Computed values

We ran HSE06 on Pb2MgCdSn2Se6 [C2] and found that its ρ_calc is 6.642 g/cc, its mean NN distance is 2.850 Å, its a is 7.315 Å, its unit-cell edge length b is 12.61 Å, its unit-cell parameter c is 7.317 Å and its conventional unit cell angle β is 110.8 °.

We ran r2SCAN+D3(BJ) on Nb₂VS₆ [P3̄1m, #162] and found that its ρ_calc is 4.161 g/cc, its mean NN distance is 2.427 Å, its a is 5.842 Å, its unit-cell parameter c is 5.794 Å, its mean V–neighbor distance (6 nearest neighbors) is 2.419 Å and its mean Nb–neighbor distance (6 nearest neighbors) is 2.454 Å.

When VCu₂ [Cmcm, #63] is calculated with PBEsol, the ρ_calc is 8.184 g/cc, the mean NN distance is 2.511 Å, the a is 7.606 Å, the unit-cell edge length b is 4.534 Å, the unit-cell parameter c is 4.190 Å and the mean Cu–neighbor distance (10 nearest neighbors) is 2.564 Å.

When BaTaSbO₆ [P312, #149] is calculated with HSE06, the ρ_calc is 6.262 g/cc, the mean NN distance is 2.071 Å, the a is 5.359 Å, the unit-cell parameter c is 5.715 Å, the mean Ta–neighbor distance (6 nearest neighbors) is 1.993 Å and the mean Sb–neighbor distance (6 nearest neighbors) is 1.988 Å.

We ran PBEsol on Ti₂Nb₂Mo₂CoCu [P4̄m2, #115] and found that its ρ_calc is 8.333 g/cc, its mean NN distance is 2.671 Å, its mean Co–neighbor distance (8 nearest neighbors) is 2.666 Å and its mean Cu–neighbor distance (8 nearest neighbors) is 2.698 Å.

We ran PBEsol on U₄N₄ICl₃ [I4mm, #107] and found that its ρ_calc is 8.532 g/cc, its mean NN distance is 2.515 Å, its a is 5.317 Å, its unit-cell parameter c is 17.09 Å, its mean Cl–neighbor distance (13 nearest neighbors) is 3.401 Å and its mean I–neighbor distance (13 nearest neighbors) is 3.602 Å.

When BaFeCuGa₅ [C2/m, #12] is calculated with PBEsol, the ρ_calc is 6.925 g/cc, the mean NN distance is 2.498 Å, the a is 10.92 Å, the unit-cell edge length b is 6.991 Å, the unit-cell parameter c is 8.221 Å and the conventional unit cell angle β is 112.3 °.

When SiGe3S4Se4 [P1] is calculated with HSE06+D3, the ρ_calc is 3.493 g/cc, the mean NN distance is 2.231 Å, the a is 6.320 Å, the unit-cell edge length b is 6.849 Å, the unit-cell parameter c is 7.948 Å and the mean Si–neighbor distance (4 nearest neighbors) is 2.203 Å.